CdZnO2 (space group Pna21); r²SCAN; per cent change in a-axis length for a unit-cell volume change of 1 per cent: 0.35; axial strain ε_b (%) at a volume strain of 1%: 0.26; Δc/c_0 in percent at a ΔV/V_0 of 1%: 0.39
orthorhombic Sc3IrC4 (space group Immm, #71); r²SCAN; per cent change in a-axis length for a unit-cell volume change of 1 per cent: 0.51; axial strain ε_b (%) at a volume strain of 1%: 0.19; Δc/c_0 in percent at a ΔV/V_0 of 1%: 0.30